Computed values

Task: estimate the r2SCAN+rVV10 result for sodium erbium lutetium bromide (Na24Er7LuBr48) (No. 2).
Answer: V/N 28.3 Å^3/atom

Task: estimate the r2SCAN result for lithium iridate (No. 2).
Answer: formation enthalpy -1.55 eV/atom

Task: estimate the r2SCAN result for the (001) surface of Mg-Co-Al compound MgCoAl4 (No. 51) (NM calculation).
Answer: work function Φ 3.78 eV

Task: estimate the r2SCAN result for the (110) surface of cesium iridium vanadium fluoride (Cs12Ir3VF28) (No. 71) (remark: perhaps lowered by a distortion).
Answer: surface energy 0.28 J m⁻²

Q: What does r2SCAN give for the (101) surface of barium calcium oxide (BaCaO2) (No. 141)?
A: The surface energy is 0.56 J m⁻².

Q: What does r2SCAN give for radium manganese oxide (Ra7Mn6O19) (No. 12)?
A: The largest local moment is 2.44 μB, the saturation magnetization is 0.00 T and the energy advantage of parallel spin alignment over the best alternative arrangement is -69 meV per magnetic atom.

Task: estimate the RPBE result for the (0001) surface of Mn6Co5Ge (P3m1) (slab: large).
Answer: DFT-RPBE adsorption energy E_ads of H -0.46 eV, ΔE_OH* (RPBE) -0.73 eV and E_ads(H) − E_ads(OH) (RPBE) 0.27 eV

Task: estimate the r2SCANh result for In3AsS2 (No. 51).
Answer: calculated E_gap 1.31 eV

Task: estimate the r2SCAN+U result for copper magnesium vanadium oxide (CuMg2V2O8) (No. 14) (remark: the magnetic order is undecided).
Answer: largest local moment 0.67 μB, saturation magnetization 0.08 T and energy advantage of parallel spin alignment over the best alternative arrangement 0.0 meV per magnetic atom

Q: What does r2SCAN give for the (101) surface of Sc5SiTe5 (No. 12)?
A: The surface energy is 0.49 J m⁻².

Q: What does r2SCAN give for the (111) surface of La2AuZn3 (Fmmm)?
A: The r2SCAN-calculated energy of nondissociative adsorption of NH3 is -0.79 eV.

Task: estimate the r2SCAN+D4 result for alpha-gallium germanium telluride.
Answer: net magnetic moment μ 0.00 Bohr magnetons per atom

Q: What does r2SCAN give for the (11-22) surface of lanthanum cobalt boride (LaCo4B) (No. 191)?
A: The surface energy is 1.66 J m⁻².

Task: estimate the r2SCAN+rVV10 result for the (123) surface of Be2SnGeP4 (I-4) (remark: may be polar).
Answer: surface energy 1.28 J m⁻²

Task: estimate the r2SCAN+U result for a neutral O vacancy in Na2CoGeO4 (Pc).
Answer: M_tot(with vacancy) − M_tot(pristine) 0.00 μB

Task: estimate the r2SCAN result for the Hf-Zn-Al compound HfZnAl (No. 65).
Answer: formation enthalpy -0.37 eV/atom

Task: estimate the HSE06 result for hexagonal Bi2Ge2Te5 (P-3m1).
Answer: calculated smallest direct band-gap energy Eg,dir 1.03 eV

Task: estimate the HSE06 result for alpha-tin monoxide.
Answer: calculated smallest direct band-gap energy Eg,dir 2.34 eV
When SnO (P4/nmm) is measured, the smallest direct gap is 2.5 eV.

Task: estimate the r2SCAN result for interstitial O in Sc2Zr3Ge4 (P21/c).
Answer: O binding energy (one added atom) 4.36 eV, partial atomic volume of a single added O atom 6.4 Å^3 and change in total cell magnetisation on addition of one oxygen atom 0.00 μB

Q: What does r2SCAN give for the Gd-Dy-Ni compound GdDy3Ni4 (No. 6)?
A: The bulk elastic modulus is 80 GPa.

Q: What does r2SCAN+rVV10 give for a neutral missing Sn atom (v_Sn) in Hg2SnSiAs4 (No. 82)?
A: The M_tot(with vacancy) − M_tot(pristine) is 0.00 μB.

Q: What does the study of doping limits (r2SCAN+rVV10, against HSE06's band edges) give for Bi4Te3Se3 (No. 160)?
A: The CBM energy minus n-type Fermi-level pinning energy is -0.32 eV.

Q: What does r2SCAN give for the (102) surface of lanthanum copper oxytelluride (No. 129)?
A: The surface energy is 0.47 J m⁻².

Q: What does r2SCAN, from the Fermi surface give for Hf4SiC2 (No. 63)?
A: The ⟨ωp⟩ is 3.50 eV.

Task: estimate the the study of adsorption in BEEF-vdW (on RPBE's structures) result for the (301) surface of Pt-Cd compound Pt8Cd (No. 139).
Answer: Bayesian error estimate σ for the adsorption energy of hydrogen (BEEF-vdW) 0.09 eV, Bayesian error estimate σ for the adsorption energy of sulfur (BEEF-vdW) 0.28 eV and Bayesian error estimate (BEEF-vdW) for the difference in hydrogen and sulfur adsorption energies 0.22 eV

Task: estimate the r2SCAN result for the Cs-K-Au compound Cs2K2Au (No. 123).
Answer: modulus of rigidity 3 GPa and E-modulus 7 GPa

Task: estimate the HSE06, as a correction to r2SCAN+rVV10 result for the (101) surface of chalcopyrite CuAlS2 (I-42d).
Answer: IP (HSE06) 6.27 eV and HSE06 electron affinity 3.13 eV

Q: What does PET-MAD give for the (20-1) surface of palladium gallium telluride (Pd8Ga2Te) (No. 12)?
A: The E_ads(H2, molecular) (MLIP energies and geometries) is -0.15 eV.

Q: What does r2SCAN give for copper magnesium indium sulfide (Cu2MgIn2S5) (No. 20)?
A: The net magnetic moment μ is 0.00 Bohr magnetons per atom.

Q: What does r2SCAN+rVV10 give for gallium bismuth phosphide (Ga2BiP) (No. 115)?
A: The crystal elongation from the Wulff construction is 1, the flatness of the crystal's equilibrium form is 1.08, the Wulff area ratio A_{hkl}/A_total for the dominant form is 55 %, the average surface energy γ_avg of the Wulff particle is 0.57 J m⁻², the energy of formation of a 5 nm nanocrystal is -0.020 eV/atom and the Wulff shape sphericity Ψ is 0.94.

Task: estimate the r2SCAN+rVV10 result for PbCu2HgTeSe3 (No. 8).
Answer: mass density 7.07 g/cc, energy above the lowest-energy combination of other phases 92 meV/atom, atomisation energy per atom 3.05 eV/atom and electronic density of states at the Fermi level N(EF) 0.23 per eV per atom

Q: What does BEEF-vdW, on RPBE's structures give for the (111) surface of L12 Fe3Ge?
A: The H adsorption energy (BEEF-vdW) is -0.62 eV, the O adsorption energy (BEEF-vdW) is -0.37 eV and the BEEF-vdW adsorption energy of H relative to that of O is -0.25 eV.